Task: estimate the PBEsol + dilute-defect thermodynamics result for Cu_Al in CuAl in C2/m (β = 125° cell setting, Wyckoff site with 4 equivalent positions per conventional cell, site symmetry m, lowest among such forms found) (remark: not checked against measurements).
Answer: Arrhenius formation energy at 300 °C at exact stoichiometry 0.75 eV, effective formation energy at 300 °C with 0.2 at.% excess Al 1.34 eV and effective formation energy at 300 °C with 0.2 at.% excess Cu 0.35 eV

Q: What does r²SCAN + dilute-defect thermodynamics give for Si_Rh in Rh2Si in Pnma (crystallographic site, multiplicity 4, oriented site-symmetry symbol .m., lowest-energy form of this kind found) (remark: not checked against measurements)?
A: The Arrhenius formation energy at 300 °C at exact stoichiometry is 2.72 eV, the effective formation energy at 300 °C with 0.2 at.% excess Rh is 4.14 eV and the effective formation energy at 300 °C with 0.2 at.% excess Si is -0.01 eV.

Task: estimate the PBEsol + dilute-defect thermodynamics result for interstitial Au in AuAl in P21/m (in an open site, not as a dumbbell, lowest such form found, cell with β = 92°) (remark: not checked against measurements).
Answer: Arrhenius formation energy at 300 °C at exact stoichiometry 1.65 eV, effective formation energy at 300 °C with 0.2 at.% excess Al 2.13 eV and effective formation energy at 300 °C with 0.2 at.% excess Au 1.17 eV

Q: What does r²SCAN + dilute-defect thermodynamics give for V_Hf in hafnium disilicide in Cmcm (remark: this method missed its lab check on diffusion in compounds)?
A: The Arrhenius formation energy at 300 °C at exact stoichiometry is 0.63 eV, the effective formation energy at 300 °C with 0.2 at.% excess Hf is 1.89 eV and the effective formation energy at 300 °C with 0.2 at.% excess Si is 0.00 eV.

Task: estimate the r²SCAN + dilute-defect thermodynamics result for Pt on Al's site in Pt2Al3 in P-3m1 (site of multiplicity 2 and symmetry 3m.) (remark: not checked against measurements).
Answer: Arrhenius formation energy at 300 °C at exact stoichiometry 2.72 eV, effective formation energy at 300 °C with 0.2 at.% excess Al 4.57 eV and effective formation energy at 300 °C with 0.2 at.% excess Pt 0.25 eV

Task: estimate the r²SCAN + dilute-defect thermodynamics result for V_Si in rhodium silicide in Pnma (remark: this method missed its lab check on diffusion in compounds).
Answer: Arrhenius formation energy at 300 °C at exact stoichiometry 2.16 eV, effective formation energy at 300 °C with 0.2 at.% excess Rh 0.54 eV and effective formation energy at 300 °C with 0.2 at.% excess Si 3.65 eV

Q: What does RPBE + dilute-defect thermodynamics give for V_La in lanthanum disilicide in I4_1/amd (remark: the same calculation in r2SCAN missed its lab check on diffusion in compounds)?
A: The Arrhenius formation energy at 300 °C at exact stoichiometry is 0.72 eV, the effective formation energy at 300 °C with 0.2 at.% excess La is 2.16 eV and the effective formation energy at 300 °C with 0.2 at.% excess Si is -0.05 eV.

Q: What does PBEsol + dilute-defect thermodynamics give for V_Ti in titanium monosilicide in Pnma (remark: the same calculation in r2SCAN missed its lab check on diffusion in compounds)?
A: The Arrhenius formation energy at 300 °C at exact stoichiometry is 2.38 eV, the effective formation energy at 300 °C with 0.2 at.% excess Si is 0.70 eV and the effective formation energy at 300 °C with 0.2 at.% excess Ti is 4.05 eV.

Q: What does RPBE + dilute-defect thermodynamics give for La_i in Al2La in Fd-3m (lowest-energy non-dumbbell interstitial found, in an open site) (remark: not checked against measurements)?
A: The Arrhenius formation energy at 300 °C at exact stoichiometry is 5.53 eV, the effective formation energy at 300 °C with 0.2 at.% excess Al is 6.57 eV and the effective formation energy at 300 °C with 0.2 at.% excess La is 4.37 eV.

Q: What does PBEsol + dilute-defect thermodynamics give for V_Ru in Ru2Al3 in I4/mmm (remark: the same calculation in r2SCAN missed its lab check on diffusion in compounds; uses lower magnetic states in which it wasn't relaxed)?
A: The Arrhenius formation energy at 300 °C at exact stoichiometry is 2.03 eV, the effective formation energy at 300 °C with 0.2 at.% excess Al is 0.93 eV and the effective formation energy at 300 °C with 0.2 at.% excess Ru is 3.14 eV.

Q: What does r²SCAN + dilute-defect thermodynamics give for interstitial Hf in HfSi in Pnma (Hf-Hf dumbbell on Hf's site, lowest such form found) (remark: not checked against measurements)?
A: The Arrhenius formation energy at 300 °C at exact stoichiometry is 9.44 eV, the effective formation energy at 300 °C with 0.2 at.% excess Hf is 7.18 eV and the effective formation energy at 300 °C with 0.2 at.% excess Si is 11.16 eV.

Q: What does r²SCAN + dilute-defect thermodynamics give for Os on Al's site paired with interstitial Al in Os2Al3 in I4/mmm (lowest such form found) (remark: not checked against measurements; uses lower magnetic states in which it wasn't relaxed)?
A: The Arrhenius formation energy at 300 °C at exact stoichiometry is 6.70 eV, the effective formation energy at 300 °C with 0.2 at.% excess Al is 7.50 eV and the effective formation energy at 300 °C with 0.2 at.% excess Os is 5.90 eV.

Q: What does r²SCAN + dilute-defect thermodynamics give for Si_Co in cobalt monosilicide in P2_13 (remark: not checked against measurements)?
A: The Arrhenius formation energy at 300 °C at exact stoichiometry is 3.86 eV, the effective formation energy at 300 °C with 0.2 at.% excess Co is 4.96 eV and the effective formation energy at 300 °C with 0.2 at.% excess Si is 1.65 eV.

Task: estimate the PBEsol + dilute-defect thermodynamics result for V_Si in ditantalum silicide in I4/mcm (remark: the same calculation in r2SCAN missed its lab check on diffusion in compounds).
Answer: Arrhenius formation energy at 300 °C at exact stoichiometry 2.51 eV, effective formation energy at 300 °C with 0.2 at.% excess Si 4.18 eV and effective formation energy at 300 °C with 0.2 at.% excess Ta 0.31 eV

Q: What does r²SCAN + dilute-defect thermodynamics give for V_Si in zirconium monosilicide in Cmcm (remark: this method missed its lab check on diffusion in compounds)?
A: The Arrhenius formation energy at 300 °C at exact stoichiometry is 2.27 eV, the effective formation energy at 300 °C with 0.2 at.% excess Si is 3.92 eV and the effective formation energy at 300 °C with 0.2 at.% excess Zr is 0.00 eV.

Q: What does r²SCAN + dilute-defect thermodynamics give for Al_i in ZrAl in Cmcm (lowest-energy non-dumbbell interstitial found, in an open site) (remark: not checked against measurements; uses lower magnetic states in which it wasn't relaxed)?
A: The Arrhenius formation energy at 300 °C at exact stoichiometry is 2.68 eV, the effective formation energy at 300 °C with 0.2 at.% excess Al is 2.00 eV and the effective formation energy at 300 °C with 0.2 at.% excess Zr is 3.37 eV.

Task: estimate the RPBE + dilute-defect thermodynamics result for Si_i in scandium monosilicide in Cmcm (lowest-energy non-dumbbell interstitial found, in an open site) (remark: not checked against measurements).
Answer: Arrhenius formation energy at 300 °C at exact stoichiometry 3.04 eV, effective formation energy at 300 °C with 0.2 at.% excess Sc 4.98 eV and effective formation energy at 300 °C with 0.2 at.% excess Si 1.72 eV

Q: What does PBEsol + dilute-defect thermodynamics give for Zr vacancy in ZrSi2 in Cmcm (remark: the same calculation in r2SCAN missed its lab check on diffusion in compounds)?
A: The Arrhenius formation energy at 300 °C at exact stoichiometry is 1.26 eV, the effective formation energy at 300 °C with 0.2 at.% excess Si is 0.06 eV and the effective formation energy at 300 °C with 0.2 at.% excess Zr is 3.78 eV.

Task: estimate the RPBE + dilute-defect thermodynamics result for Zr_i in Zr4Al3 in P6/mmm (lowest-energy non-dumbbell interstitial found, in an open site) (remark: not checked against measurements).
Answer: Arrhenius formation energy at 300 °C at exact stoichiometry 4.90 eV, effective formation energy at 300 °C with 0.2 at.% excess Al 5.51 eV and effective formation energy at 300 °C with 0.2 at.% excess Zr 4.29 eV

Q: What does RPBE + dilute-defect thermodynamics give for Al_i in purple plague in Fm-3m (lowest-energy non-dumbbell interstitial found, in an open site) (remark: not checked against measurements)?
A: The Arrhenius formation energy at 300 °C at exact stoichiometry is 1.41 eV, the effective formation energy at 300 °C with 0.2 at.% excess Al is 1.02 eV and the effective formation energy at 300 °C with 0.2 at.% excess Au is 1.80 eV.

Q: What does r²SCAN + dilute-defect thermodynamics give for V_Si in lutetium monosilicide in Cmcm (remark: this method missed its lab check on diffusion in compounds)?
A: The Arrhenius formation energy at 300 °C at exact stoichiometry is 2.11 eV, the effective formation energy at 300 °C with 0.2 at.% excess Lu is 0.00 eV and the effective formation energy at 300 °C with 0.2 at.% excess Si is 3.56 eV.

Task: estimate the RPBE + dilute-defect thermodynamics result for Si_i in calcium disilicide in R-3m (Si-Si dumbbell on the Si site, approximately along ⟨010⟩) (remark: not checked against measurements).
Answer: Arrhenius formation energy at 300 °C at exact stoichiometry 2.03 eV, effective formation energy at 300 °C with 0.2 at.% excess Ca 2.85 eV and effective formation energy at 300 °C with 0.2 at.% excess Si 1.63 eV

Q: What does PBEsol + dilute-defect thermodynamics give for V_Pd in PdAl in P2_13 (remark: the same calculation in r2SCAN missed its lab check on diffusion in compounds)?
A: The Arrhenius formation energy at 300 °C at exact stoichiometry is 1.66 eV, the effective formation energy at 300 °C with 0.2 at.% excess Al is 0.86 eV and the effective formation energy at 300 °C with 0.2 at.% excess Pd is 2.45 eV.

Q: What does r²SCAN + dilute-defect thermodynamics give for Zr on Al's site in Al3Zr in Pm-3m (remark: not checked against measurements)?
A: The Arrhenius formation energy at 300 °C at exact stoichiometry is 1.05 eV, the effective formation energy at 300 °C with 0.2 at.% excess Al is 1.94 eV and the effective formation energy at 300 °C with 0.2 at.% excess Zr is 0.00 eV.